Calculated properties

r2SCAN meta-GGA run on IrB3 (iridium boride) in P63/mmc, (11-20) facet, thickness t = 5.8 Å (remark: doubtful) finished: density of states N(E) averaged over approximately E_F ± 0.2 eV = 0.311 states/eV per atom
PBEsol+SOC run on Sr5Ca3Si4 in Pm, neutral Sr vacancy (site 1 of 5), 24-atom cell (remark: doubtful: the moment doesn't fit the electron count, so bands are partly filled on this k-mesh) finished: total spin moment per cell = 1.596 μB, largest local spin magnetic moment μ_spin = 0.119 μB, largest single-atom μ_orb (magnitude) = 0.001 μB
r2SCAN meta-GGA run on ordered MgIn0.8Ga0.2 in P4/mmm, Cd atom occupying an In lattice site (site 2 of 2), 1 out of 16 finished: unit-cell edge length a = 3.196 Å, c-axis lattice parameter = 21.32 Å, average bond length at the dopant site (12 nearest neighbors) = 3.159 Å, volume change per atom = -0.456 %
rev-vdW-DF2 run on Rh2O3 in Pbcn, (100) surface, 10.8 Å film finished: E_vac − E_CBM = 4.50 eV
HISS run on Ir in P63/mmc, (0001) surface, 11.1 Å film finished: computed band gap E_g = 0.00 eV; vs experiment: bulk Ir (phase not stated): band gap = 0 eV (metallic, no gap)
r2SCAN meta-GGA run on V2Sr3O5H2 in Immm, N atom occupying an O lattice site (site 1 of 3), doped with 5% nitrogen (remark: not the ground state) finished: density of states N(E) averaged over approximately E_F ± 0.4 eV = 0.163 states/eV per atom, degree of spin polarisation around E_F = 98.84 %, total spin moment per cell = 15 μB, largest local spin magnetic moment μ_spin = 1.459 μB
HSE06 hybrid DFT run on LiHSe in Cc finished: unit-cell edge length a = 5.872 Å, b = 5.867 Å, c-axis lattice parameter = 6.396 Å
HSE06 hybrid DFT run on Cd6S5Se in P2/m, Te atom occupying a Se lattice site, 1 out of 4 finished: substitution energy E_sub = 0.81 eV